Simulation summary

HISS run on near-interface N_O plus H in an a-HfO2/a-InGa3Zn2O8 stack, distance from interface 1 into the amorphous InGa3Zn2O8: 0.6 Å (remark: one site in one model; includes a wider rearrangement of the stack; an unsure charge correction; the passivant doesn't stay bonded at the defect; not checked against measurements) finished: binding energy with respect to atomic H (positive = exothermic binding), q = +5 → +5 = 3.67 eV, energy required to remove the H atom to a free atom, with the Fermi level at the VBM of amorphous InGa3Zn2O8 = 6.09 eV, binding energy of H relative to a free H atom (positive if bound), Fermi level at midgap of amorphous InGa3Zn2O8 = 4.19 eV
DD-PBE0 on HSE06 geometries run on m-zirconia, substitutional yttrium on the zirconium site next to substitutional chlorine on the oxygen site, charge +1, spin 1/2, on the O site with 3 Zr at a mean 2.09 Å, about C1 symmetry, nucleus: Zr with 6 O at 2.02 to 2.30 Å and 1 Cl at 2.47 Å, 2.3 Å from the atom with the most spin (remark: this charge is never the stable one; the isotropic part lacks core polarization) finished: anisotropic component (A∥ − A_iso)/2 of the ⁹¹Zr hyperfine tensor = -0.39 MHz
r²SCAN run on InGaZnO4 (space group R3m) doped with 1.4×10²¹ cm⁻³ La on 11.1% of the Zn sites, Ga and Zn occupying separate layers, ordered neutral dopants, lattice vectors from the r2SCAN-relaxed undoped crystal (remark: not checked against measurements) finished: ⟨Δa/a⟩ expected on full cell relaxation = 0.879 %, lattice strain Δc/c₀ at zero stress = 1.677 %, strain normal to the c axis if the cell were allowed to relax = 0.480 %, linear lattice strain per unit dopant concentration = 6.45 Å3, theoretical change in Eg due only to the lattice strain from the dopants = -0.122 eV
PW6B95-D3(BJ)//ωB97X-D3(BJ) run on gas-phase protolysis Ir(EtCp)(CO)2 + HCl → IrCl(CO)2 + EtCpH, EtCpH: 1-ethylcyclopentadiene (remark: the same calculation in ωB97M-V missed its lab check on transition metals' reaction enthalpies) finished: enthalpy of reaction at 298 K = 101.2 kJ/mol
r²SCAN run on non-crystalline In–Ga–Zn oxide with [In]:[Ga]:[Zn] = 1:1:2, Zn atom (bonded to 5 O; 2.93 Å from the defect) at an O vacancy (charge 0; the missing O was bonded to 1 In, 1 Ga and 2 Zn; nearest metals Ga at 1.6 Å, In at 1.6 Å, Zn at 2.7 Å, Zn at 2.9 Å and Ga at 3.1 Å) (remark: not checked against measurements; a learned potential made the glass; with the core hole its sign may differ) finished: initial-state Zn 1s core-level binding energy shift relative to the Zn average in the defect-free film = -0.01 eV, initial-state Zn 1s core-level shift (CLS) from the same atom's binding energy in the pristine structure = -0.15 eV
binary-encounter-Bethe (BEB) theory on G0W0 levels//ωB97X-D3(BJ) run on gaseous Ga(NEtMe)3, name: tris(ethylmethylamido)gallium (remark: not checked against measurements) finished: total cross section for ionization by electron impact at 50 eV = 35.9 Å², total cross section for ionization by electron impact at 70 eV = 38.0 Å², total cross section for ionization by electron impact at 100 eV = 37.0 Å², total cross section for ionization by electron impact at 200 eV = 29.5 Å², total cross section for ionization by electron impact at 500 eV = 17.5 Å², total cross section for ionization by electron impact at 1000 eV = 10.7 Å²
HSE06 ΔSCF on r²SCAN+rVV10 geometries run on hydroxylated w-ZnO(0001) with a bridging OH coverage of 5.6 nm⁻², surface Zn atom (bonded to 3 O, and to N of the adsorbate; 1.2 Å below the adsorbate-free surface's top heavy atom) beside the adsorbed product of the step O-SnMe(NMe2)2* + H2O → O-SnMe(NMe2)(OH)* + HNMe2 (earlier: SnMe(NMe2)3 binds at O-H and loses NMe2 as HNMe2), coverage = 0.92/nm2 (remark: its lab check passed, but had no case like this; the slab has an unscreened polarization field; the slab's own field lowers the top's lines by roughly 0.2 eV against the substrate's; the product may have lower forms) finished: ΔBE(Zn 2p3/2) vs. the substrate peak = 0.29 eV
r²SCAN+rVV10 run on α-cristobalite SiO2(101) at a hydroxyl coverage of 4.9 nm⁻² (one OH per silanol Si), reaction O-SiH3* + H2Se → O-SiH2(SeH)* + H2 (co-reactant's ligand exchange; following O-H* + SiH3(NiPr2) → O-SiH3* + HNiPr2; the grafted Si is bonded to one O of the surface), A_cell = 1.63 nm² finished: post-reaction HOMO level of the slab relative to E_vac (any gaseous by-product removed) = -6.76 eV, slab LUMO energy relative to vacuum after the reaction step (any gaseous product removed) = -1.46 eV, Δμz per cell (z outward, surface after the step minus surface before, any gaseous product removed) = 0.04 e Å
a mean-field microkinetic model on r²SCAN+rVV10//rev-vdW-DF2 (worse than guessing on published processes) run on thermal ALD of CuAl2 on Al/Cu-terminated θ-CuAl2(101) from Cu(P(CH3)3)(acac), then Al(CH3)3, then H2, doses: 10 Pa for 2 s then 100 Pa for 10 s then 100 Pa for 10 s, with 5 s purges, acac: acetylacetonate (remark: this model missed its lab check; growth from the precursor alone may be false; the precursor already loosens a ligand as it lands; the model has no sink for the precursor's carbon, so any that stays limits growth; saturation is unsure, as dense layers rebuild the surface; no growth of CuAl2, with solid C favoured; that may be false, as this functional puts deposition too far uphill; the amount may depend on the film's assumed reach; the co-reactant alone keeps depositing its own metal; deposition starts late, within 200 more cycles) finished: net growth per cycle (GPC) of Al at 200 °C = 0.00 atoms/nm², net growth per cycle (GPC) of Cu at 200 °C = 0.00 atoms/nm²
r²SCAN run on non-crystalline In–Ga–Zn oxide with [In]:[Ga]:[Zn] = 3:1:1, O atom (bonded to 2 In and 1 Zn; 3.57 Å from the defect) at an O vacancy holding two H (charge +2; as one H on metal and a hydroxyl; the missing O was bonded to 2 In and 1 Ga; nearest metals Ga at 1.7 Å, In at 2.3 Å, In at 2.9 Å, In at 3.3 Å and Zn at 3.4 Å) (remark: such values missed their lab check; a learned potential made the glass; includes a lasting rearrangement of the glass) finished: oxygen-17 quadrupolar coupling C_Q = 5.59 MHz, EFG asymmetry parameter η = 0.56
DD-PBE0 on HSE06 geometries run on baddeleyite-type hafnium oxide, substitutional tungsten on the hafnium site next to substitutional lutetium on the hafnium site, charge -1, spin 1, about C1 symmetry, nucleus: O with 2 Hf at 2.04 to 2.10 Å and 1 W at 2.07 Å, 2.07 Å from the atom with the most spin finished: ¹⁷O isotropic hyperfine coupling constant = 2.31 MHz, axial component of the ¹⁷O hyperfine tensor, (A∥ − A_iso)/2 = -2.84 MHz, ¹⁷O quadrupolar coupling constant CQ = -2.91 MHz, Voronoi atomic spin population ρ = 0.082 electrons
HSE06 run on tetragonal strontium titanate, substitutional tungsten on the titanium site, charge +1, spin 1/2, about C1 symmetry, nucleus: Ti with 6 O at 1.88 to 2.02 Å, 3.92 Å from the atom with the most spin (remark: hardly checked against measurements for such a metal; much of the isotropic part may be the PAW potential's error; some of the distortion may be the host's own; the orbital term is left out, and may be large) finished: smallest-magnitude principal value of the ⁴⁷Ti hyperfine tensor = 2.87 MHz, intermediate-magnitude principal value of the ⁴⁷Ti hyperfine tensor = 3.05 MHz, principal value of A(⁴⁷Ti) with the largest magnitude = 7.17 MHz, core contribution to A_iso(⁴⁷Ti) = 5.02 MHz
optB88-vdW on rev-vdW-DF2 geometries run on diamond(111), with one H on each top C atom, ordered monolayer of the alkyne C6H10 (C-H* + R-C≡CH → C-CH=CHR*, R = butyl) (remark: not checked against measurements; a small difference, which magnifies errors) finished: ΔE per added molecule (3.65 → 4.56 molecules/nm², ΔE < 0 favorable) = -1.9 eV, ΔE per added molecule (4.56 → 5.21 molecules/nm², ΔE < 0 favorable) = -1.6 eV
r²SCAN+rVV10 run on a single S adatom on Au(111) finished: shortest interatomic distance to Au at the equilibrium adsorption site (lowest in energy) = 2.38 Å, height above the topmost atom of the clean surface at the most stable adsorption site = 1.53 Å, Bader charge at the most stable site = -0.31 e, size of the adatom's Hirshfeld spin moment at its lowest-energy binding site = 0.00 μ_B, E(hcp) − E(fcc) = 0.258 eV
r²SCAN run on amorphous InGaZnO4 (cooled at 270 K/ps), Ga atom (bonded to 4 O; to 5 O without the defect; 2.31 Å from the defect) at an O vacancy with one H 3.0 Å away (charge -1; as H on metal; the missing O was bonded to 1 In, 1 Ga and 1 Zn; the metals nearest to the vacant site are Zn at 1.6 Å, In at 2.0 Å, Ga at 2.5 Å, Zn at 3.1 Å and Zn at 3.5 Å) (remark: such values missed their lab check; a learned potential made the glass; it may ionize in a larger cell; metals trap two of the electrons, and in HSE06 such forms are almost never as stable as charge +1; includes a lasting rearrangement of the glass) finished: ⁷¹Ga C_Q = 25.8 MHz, EFG asymmetry parameter η = 0.53
r²SCAN + T-matrix run on 4H-silicon carbide in P6_3mc, substitutional scandium on the silicon site, 4H phase, silicon k position, net charge -1 on the defect (remark: not checked against measurements; the defect's scattering is probably a little low; a charged defect's resonance can depend on the cell's size) finished: lowest phonon scattering resonance frequency (sharp or broad) from phase-shift analysis = 5.6 THz
r²SCAN+rVV10 run on vacuum-separated Hf0.5Zr0.5O2 (100) slab containing 6 cation planes and constructed from the non-centrosymmetric orthorhombic structure (space group Pca2_1), polar axis ∥ c, Hf–Zr alternating planes, 1×2 cell, bare, 2 Dy on Hf and 1 V_O per 51 Å² cell, dopants at the outermost cation layer of the lower-vacuum-level face (as found before doping) (remark: this method missed its lab check; the doped film is only metastable; the doped film is only metastable with the dopants in the middle; includes a rearrangement of a face with the dopants in the middle) finished: E_seg(Dy) vs. slab center, negative means segregation is favored = -0.465 eV per Dy
HSE06-D3(BJ)//r²SCAN+rVV10 with a CCSD(T) cluster correction run on β-phase Si3N4 (10-10) surface functionalized with NH2 at 4.5 groups/nm² and NH at 4.5 groups/nm², etch step (*N)2SiF2 + H2O(g) → (*N)SiF2(OH) + *NH (H2O breaking the Si-N back bond; once the site has reacted with 1 HF), A_cell = 1.32 nm² (remark: not checked against measurements) finished: E_ads = E(surface + reactant) − E(surface) − E(reactant) = -0.66 eV, ΔE (separated reactants → product) = -0.34 eV
HISS run on alpha-Al2O3 in R-3c, interstitial Fe, net spin 2 μB at charge +2 and 3 μB at charge +1, in a metastable form at charge +2 (remark: a lower electronic state was found; such values missed their lab check) finished: structural relaxation energy of the q = +2 state from the atomic positions of the q = +1 state = 1.55 eV, mean number of phonons emitted (Huang–Rhys factor) on relaxing in charge state +2 from the charge +1 geometry = 19, effective phonon energy ħΩ in charge state +2, along the +2/+1 configuration coordinate = 77 meV, structural relaxation energy of the q = +1 state from the atomic positions of the q = +2 state = 1.61 eV, mean number of phonons emitted (Huang–Rhys factor) on relaxing in charge state +1 from the charge +2 geometry = 19, effective phonon energy ħΩ in charge state +1, along the +2/+1 configuration coordinate = 77 meV
HISS run on ordinary Si-N bond near the interface of Si3N4 with Si(001), 0.5 Å into the Si from interface 1, total charge 0, reaction: among the atoms of Si-N + HF, a step that breaks F-H and forms Si-F and N-H (remark: one path at one site in one model; a more direct path may be much lower; not checked against measurements) finished: transition-state energy relative to the isolated neutral site and gas-phase HF = 0.75 eV
PW6B95-D3(BJ)//ωB97X-D3(BJ) run on pre-reaction complex of the gas-phase oxidative addition RuH2(PF3)3 + NH3 → RuH3(NH2)(PF3)3, calculated as a singlet (remark: not checked against measurements) finished: relative enthalpy at 298 K (vs. separated reactants) = -125.0 kJ/mol
LAK ΔSCF on r²SCAN geometries run on amorphous In-Zn oxide (In:Zn = 5:1), defect-free (remark: such values missed their lab check; a learned potential made the glass) finished: shift of the mean BE(O 1s) − BE(In 3d) versus crystalline In2O3, averaged over 7 quenched samples = -0.16 eV, shift in mean EB(O 1s) − EB(In 3d) with respect to crystalline In2O3, lowest of 7 quenched samples = -0.20 eV, change in the mean O 1s − In 3d binding-energy difference relative to crystalline In2O3, highest of 7 quenched samples = -0.12 eV, 1σ spread of the change in the mean binding energy difference (O 1s − In 3d) across 7 quenched samples = 0.03 eV, shift of the mean BE(O 1s) − BE(Zn 2p) versus crystalline ZnO, averaged over 7 quenched samples = -0.52 eV, shift in mean EB(O 1s) − EB(Zn 2p) with respect to crystalline ZnO, lowest of 7 quenched samples = -0.62 eV
HSE06 + transition-state theory with a kT/h prefactor run on an O vacancy near the interface of amorphous Al2O3 on amorphous SiO2, 5.2 Å into the amorphous Al2O3 from interface 1, total charge +2, reaction: H in the O vacancy + H on a nearby anion → the vacancy + H2 (remark: one path at one site in one model; the vacancy has moved by the end; an end point may not be fully relaxed; may include a change elsewhere in the stack; not checked against measurements) finished: log10 of the backward rate constant in s⁻¹, including ZPE correction, at 125 °C = -3.5, log10 of the backward rate constant in s⁻¹, including ZPE correction, at 400 °C = 3.4
r²SCAN run on silicon (Si) in Fd-3m, Zn substituting for Si at the 90° Shockley partial, Burgers vector 1/6⟨112⟩, line along ⟨110⟩, glide plane (111), core structure: glide set, with the double-period reconstruction, one defect per 15.4 Å of line finished: d_min(Zn–X) in bulk, X = any neighboring atom, charge state -1 = 2.34 Å, Löwdin partial charge of Zn in the bulk for the -1 charge state = 1.25 e, Hirshfeld μ(Zn), bulk site, charge state -1 = 0.12 μ_B
binary-encounter-Bethe (BEB) theory on G0W0 levels//ωB97X-D3(BJ) run on gaseous ZrF4(NCMe), name: (acetonitrile)tetrafluorozirconium (remark: not checked against measurements) finished: electron-impact ionisation rate coefficient for Maxwellian electrons at kT = 2 eV = 6.3e-17 m³/s, electron-impact ionisation rate coefficient for Maxwellian electrons at kT = 3 eV = 9.5e-16 m³/s, electron-impact ionisation rate coefficient for Maxwellian electrons at kT = 5 eV = 9.8e-15 m³/s, electron-impact ionisation rate coefficient for Maxwellian electrons at kT = 10 eV = 7e-14 m³/s
r²SCAN+rVV10 run on amorphous Si28B6P4O75 (BPSG, 3 B : 2 P : 14 Si), reaction Si-O + HBr → Si-Br + H-O of one molecule with one Si-O bond, one 1.61 Å bond taken as typical, in a 150° Si–O–Si linkage with 4 O on the attacked Si and 2 Si on the leaving-group O, on reaching the transition state (remark: the glass is a bond-switching model) finished: Si–O distance (attacked atom to leaving atom) = 1.85 Å, Si(attacked)–Br(molecule) distance = 2.57 Å, distance between the attacking molecule's bromine and the transferring hydrogen = 2.06 Å, distance between the leaving O and the transferred H = 1.01 Å
harmonic transition-state theory on r²SCAN+rVV10//rev-vdW-DF2 run on reaction ScCp2Cl* + Si* → ScCp2* + SiCl* on Sc/Si-terminated ScSi(010) (axes c < a < b) (remark: the same calculation in rev-vdW-DF2 missed its lab check on barriers; no saddle, and the path may rise further) finished: log10(kf/s⁻¹) at 200 °C, per site at unit coverages = -16.4, log10(kf/s⁻¹) at 300 °C, per site at unit coverages = -11.3, log10(kf/s⁻¹) at 400 °C, per site at unit coverages = -7.7
RPBE//r²SCAN+rVV10 run on HF/anatase-TiO2(001) (coverage 10.9 nm⁻², clean starting surface), reaction HF(g) → HF(surface, split or whole), 1.28 nm² slab cell (remark: not checked against measurements; a rebuilt layer, which a real surface needn't reach; the starting surface has a lower form) finished: cumulative average reaction energy up to this coverage, starting from zero = -0.95 eV, interval-averaged reaction energy (coverage from 7.0/nm² to the current coverage) = -0.76 eV
PBE0-D3(BJ) on r²SCAN+rVV10 geometries run on vitreous Zr2Al2O7, reaction Zr-O + HBr → Zr-Br + H-O of one molecule with one Zr-O bond, single typical site, bond length 2.19 Å, first shell of target Zr: 7 O, of leaving O: 1 Al and 3 Zr, angles to the bond at O: 101°, 105°, 114° (remark: a learned potential made the glass; the attacked bond doesn't fully break) finished: theoretical supercell band gap at Γ in the product state = 5.49 eV
RPBE//rev-vdW-DF2 run on H2 adsorbed on the Ru/Si-terminated (110) facet of RuSi with CsCl-type structure at an Si precoverage of 14.4 per nm², slab cell with a surface area of 0.97 nm² (remark: the same calculation in rev-vdW-DF2 missed its lab check on clean surfaces) finished: adsorption energy E_ads (negative = bound) = 0.01 eV
optB88-vdW//rev-vdW-DF2 run on adsorbed NH2 reacting with adsorbed O to give adsorbed NH plus adsorbed OH on the ZrSi2(021) surface (axes c < a < b) terminated by Si (remark: not checked against measurements) finished: energy change of the surface reaction, each species adsorbed on its own = 0.55 eV
detailed balance with unit sticking on r²SCAN+rVV10//rev-vdW-DF2 run on RuO2 on the Al/Ru-terminated (110) surface of RuAl (remark: the same calculation in rev-vdW-DF2 missed its lab check on binding energies; the slab's lower magnetic state isn't used) finished: log10 of the rate constant for desorption in s⁻¹ at 200 °C = -42.3, log10 of the rate constant for desorption in s⁻¹ at 300 °C = -31.8, log10 of the rate constant for desorption in s⁻¹ at 400 °C = -24.5